Computed values

DFT-r2SCAN run on Sc2ZrN3 (space group Immm) finished: clean-limit London penetration depth (r2SCAN, with any spin-orbit correction) = 41 nm, clean-limit coherence length (r2SCAN, with any SOC correction) = 3729 nm, product λ⟨ω²⟩ of EPC constant and mean square phonon frequency in r2SCAN, with any SOC correction = 891 meV², α²F-weighted log-average phonon energy from r2SCAN, including any correction for SOC = 44.9 meV, depairing current density Jd of the defect-free crystal = 1.63 MA/cm²
DFT-r2SCAN run on Al3S4 (space group Fd-3m) finished: clean-limit London penetration depth (r2SCAN, with any spin-orbit correction) = 53 nm, clean-limit coherence length (r2SCAN, with any SOC correction) = 1879 nm, product λ⟨ω²⟩ of EPC constant and mean square phonon frequency in r2SCAN, with any SOC correction = 361 meV², α²F-weighted log-average phonon energy from r2SCAN, including any correction for SOC = 20.3 meV, depairing current density Jd of the defect-free crystal = 1.88 MA/cm²
DFT-r2SCAN run on Y3NiZn3Ge2 (space group P-62m) finished: clean-limit London penetration depth (r2SCAN, with any spin-orbit correction) = 83 nm, clean-limit coherence length (r2SCAN, with any SOC correction) = 3516 nm, product λ⟨ω²⟩ of EPC constant and mean square phonon frequency = 98.1 meV², α²F-weighted log-average phonon energy from r2SCAN, including any correction for SOC = 14.8 meV
DFT-r2SCAN run on Tm3AsS2 (space group Immm) finished: clean-limit London penetration depth (r2SCAN, with any spin-orbit correction) = 40 nm, clean-limit coherence length (r2SCAN, with any SOC correction) = 1998 nm, product λ⟨ω²⟩ of EPC constant and mean square phonon frequency in r2SCAN, with any SOC correction = 142 meV², α²F-weighted log-average phonon energy from r2SCAN, including any correction for SOC = 14.0 meV, thermodynamic critical field Hc at 0 K = 3 mT